Calculated properties

crystal & symmetry & system & functional & remark & result & experimental value \\
\hline
orthorhombic NbRuO₄ & Cmmm & on the lattice of NbGeO4 & PBEsol+SOC & - & DOS near EF (about ±0.2 eV) 0.511 states/eV per atom; largest single-site spin moment (m_max) 0.648 μ_B; largest magnitude of the atomic orbital moment μL 0.010 μ_B & - \\
orthorhombic NbAlF₅ & Immm & on the lattice of VAlF5 & r²SCAN & doubtful: a missing or small moment may come from starting with too little spin, or none & nearest-neighbor distance averaged over all atoms 1.804 Å; Nb-site bond length averaged over the 6 nearest neighbours 2.151 Å & - \\
scheelite-type BaWO4 & I41/a & - & HSE06+BSE & - & binding energy of the lowest Q = 0 exciton 2.078 eV; excitation energy of the lowest-lying bright excitonic state 4.647 eV; index of refraction n at a wavelength of 589 nm accounting for electron-hole attraction 1.919 & refractive index = 1.84 (tetragonal, at 1064 nm) \\
hexagonal Hf₃Ti₃CoSeS & P-6 & +0.8% biaxial strain in the (0001) plane & r²SCAN & - & out-of-plane strain normal to (0001) -0.644 % & - \\
trigonal Ba₂ZnO₃ & P-3m1 & - & vdW-DF-C09 & doubtful: the cell is unstable against strain in DFT & elastic constant C11 35.97 GPa; elastic constant C12 163.8 GPa; elastic constant C13 67.18 GPa; elastic constant C33 158.0 GPa; elastic constant C44 32.08 GPa & - \\
tetragonal Sc₂TiZnN & P4/mmm & - & MS-B86bl & - & formation energy -0.9 eV atom⁻¹ & - \\
monoclinic AuAl & P2₁/m & - & HISS & - & average volume per atom 17 Å3/atom & - \\
monoclinic La₂TaNbO₈ & C2 & +1.6% biaxial strain in the (100) plane & GGA-PBEsol & doubtful & effective mass of electrons 3.01 m0 & - \\